With HSE06 hybrid DFT, we obtain for SrCs2As2O6 (space group R-3m) a calculated bandgap of 5.06 eV.
With HSE06 hybrid DFT, we obtain for Pb3Li2Cl8 (space group C2/m) a calculated bandgap of 4.33 eV.
Calculations on Ca7La4Ge6 (space group C2/m) with r2SCAN meta-GGA yield a calculated bandgap of 0.00 eV.
Calculations on AuAgSb4 (space group P21/c) with HSE06 hybrid DFT yield a calculated bandgap of 0.00 eV.
Calculations on Rh2La2Si (space group C2/c) with HSE06 hybrid DFT yield a calculated bandgap of 0.00 eV.
With HSE06 hybrid DFT, we obtain for Zn2YNaF8 (space group I422) a calculated bandgap of 7.11 eV.
Calculations on Ga2CdBr6 (space group C2/c) with HSE06 hybrid DFT yield a calculated bandgap of 3.69 eV.
Calculations on ordered Mg0.5Zn0.5SnAs2 (space group I-4) with GW (G0W0 from r²SCAN) yield a calculated bandgap of 1.04 eV.
With r²SCAN+rVV10, we obtain for K2CuMgCl5 (space group Cmc21) a calculated bandgap of 2.60 eV.
With HSE06 hybrid DFT, we obtain for KAlGe2O6 (space group C2/c) a calculated bandgap of 5.31 eV.
With HSE06 hybrid DFT, we obtain for CuAs2 (space group P21/c) a calculated bandgap of 1.08 eV.
Calculations on NpCoCd2O6 (space group P21/c) with HSE06 hybrid DFT yield a calculated bandgap of 2.68 eV.